Calculated properties

Within r2SCAN, InO(OH) (Pmn21) is found to have a bulk modulus B_0 of 133 GPa.